{"compound": "Ru growth on Ru(0001) by thermal ALD with alternating pulses of Ru(acac)2(CO)2 and (CH3)2NNH2", "system": "doses: 10 Pa for 2 s then 100 Pa for 10 s, with 5 s purges, acac: acetylacetonate", "method": "a mean-field microkinetic model on r2SCAN+rVV10//rev-vdW-DF2 (worse than guessing on published processes)", "remark": "this model missed its lab check; the model has no sink for the precursor's carbon, so any that stays limits growth; no growth of Ru, with solid C favoured; that may be false, as this functional puts deposition too far uphill", "net Ru deposition per ALD cycle at 100 °C [atoms/nm²]": 0.00, "net Ru deposition per ALD cycle at 200 °C [atoms/nm²]": 0.00, "net Ru deposition per ALD cycle at 300 °C [atoms/nm²]": 0.0071}